Computed values

Q: What does PBE give for GeNi8Si7 (space group Pm)?
A: The computed band-gap energy is 0.0 eV.

Task: estimate the rev-vdW-DF2 result for a 2D sheet of Ge2SSe3Sn2 (space group Pm) (1 layer thick).
Answer: computed band-gap energy 0.8 eV